First-principles data

| Compound | Space group | System | Theory | Remark | Surface energy [J/m²] |
|---|---|---|---|---|---|
| SrMg2P2O8(10-11) slab | P-3, no. 147 | thickness t = 7.8 Å | DFT (r2SCAN) | - | 0.50 |
| Ca4PbTe5(110) slab | I4/mmm, no. 139 | thickness t = 9.5 Å | HISS | doubtful: it includes the strain energy of another functional's geometry | 0.31 |